DFT results

Task: estimate the r²SCAN+rVV10 result for a cluster of 3 Co atoms on adsorbate-free Ge(100) in the p(2×2) buckled-dimer reconstruction (lowest form found, including any reaction with the surface) (remark: this method missed its lab check; may include a change of the surface itself; an atom lies within the surface; it reacts with the surface, and a lower structure may well be missing; the reference is hcp Co, though this method puts fcc lower).
Answer: formation energy per atom with respect to bulk metal 0.93 eV

Task: estimate the LAK + Boltzmann transport result for D022 Al3Hf(112) under a thin melt-quenched SiO2 layer (layer of 39 atoms per nm², mean of 2 samples, 116 Å² surface cell) (remark: the same calculation in r2SCAN missed its lab check on pure metals; a learned potential made the layer).
Answer: drift-momentum loss fraction 1 − p on electron scattering (specular = 0) 0.899, surface-scattering contribution to the resistivity–thickness product per surface, thick-film limit, averaged over current directions 23.78 μΩ cm nm, one surface's contribution to (ρ − ρ_0)d in a thick film with current along [11-1] 27.51 μΩ cm nm and one surface's contribution to (ρ − ρ_0)d in a thick film with current along [1-10] 20.04 μΩ cm nm

Task: estimate the r²SCAN+rVV10 on rescaled rev-vdW-DF2 geometries result for O in place of one Si atom 3.1 Å below the Si-terminated PtSi(011) surface (axes b < a < c, O relaxes off the site) (remark: the same calculation in rev-vdW-DF2 missed its lab check on pure metals; a whole plane shifted sideways, so it may depend on the slab's size).
Answer: O-for-Si substitutional energy with μ(O) = E(H2O, gas) − E(H2, gas) and μ(Si) = E(solid Si) per atom 2.27 eV and energy of segregation from the corresponding site 5.1 Å deep to this site (negative if favorable) -0.67 eV

Q: What does PBEsol ΔSCF on r²SCAN+rVV10 geometries give for a C atom (in C11H24N3Zr, which has no bond to the surface; bonded to H, 2 C and Zr; one of 5 alike) of reacted ZrCp(NMe2)3 (turned into C11H24N3Zr (with H from the slab, with no bond to the surface)) on Ru(0001), with a full layer of H in fcc hollows (coverage 0.99 per nm²) (remark: its lab check passed, but had no case like this; other products may be lower; the hole is probably overscreened in this small cell; a charge-transfer final state, so the main line may lie higher)?
A: The C 1s core-electron binding energy (CEBE) from E_F on a scale anchored to one measured line is 285.64 eV.